First-principles data

Calculations on a surface Si atom (bonded to 3 N, and to Cl of the adsorbate; 0.3 Å below the adsorbate-free surface's top heavy atom; one of 3 alike) beside intact adsorbed HfCl4 on bare β-Si3N4(0001) (coverage 0.67 per nm²) with r2SCAN+rVV10 (remark: the surface is metastable, as it has a lower form; partly dissociated, with a bond stretched by over 18%) yield a min. Si-N bond distance of 1.69 Å, a Si-N bond length (max) of 1.76 Å and a Si(surface)-Cl(adsorbate) bond distance of 2.08 Å.